DFT results

vdW-DF3-opt1 predicts that a (110)-oriented surface of InAlBi₂ intermetallic in I4̄2d (7.0 Å thick film) (remark: doubtful: it includes the strain energy of another functional's geometry) has a specific surface energy of 0.47 J/m2.
HSE06 gives a (101̄0)-oriented surface of Sc₃Ga intermetallic in P6₃/mmc (10.7 Å thick film) (remark: doubtful: it includes the strain energy of another functional's geometry) a specific surface energy of 1.40 J/m2.
PBEsol gives neutral interstitial gallium in Ga₃NP₂ in I4̄m2 (30-atom supercell, elemental reference states) a defect formation energy of 1.42 eV.
r2SCAN predicts that a (110)-oriented surface of CoPt₂Ni intermetallic in P4/mmm (3.8 Å thick film) has a specific surface energy of 2.21 J/m2.
PBEsol gives Fe₆PtPdNi₄ intermetallic in P4mm a formation energy of -0.04 eV atom⁻¹.
PBEsol predicts that Co3Ag2Cu2 in I4mm has a unit-cell parameter a of 2.639 Å, a unit-cell parameter c of 25.22 Å, a mass density of 9.823 g/cc, a mean NN distance of 2.488 Å and a minimum interatomic distance of 2.348 Å.
PBEsol predicts that the (100) surface of CsVS2 in C2/c (10.2 Å film) has a net magnetic moment μ of 0.12 μB/atom.
r2SCAN predicts that a (001)-oriented surface of Hf₆Fe₅Ni intermetallic in Immm (19.8 Å thick film) has a work function φ of 4.29 eV.
MACE-MPA-0 (machine-learned potential) gives the (010) surface of ScAlTa2O8 in Cmmm (10.1 Å film) a specific surface energy of 0.42 J/m2.
PBEsol predicts that MgS₂Te₂Zn₃ in Cm has a volume per atom of 24.5 Å3/atom.
HSE06 predicts that a nanosheet of Hf₂Sn₂PtSe₁₀ (hafnium tin platinum selenide) has an IP of 6.30 eV.
PBEsol gives a (110)-oriented surface of Sc₅Co₄Sn intermetallic in P4/mmm (8.7 Å thick film) (remark: doubtful) a net magnetic moment μ of 0.03 μB/atom.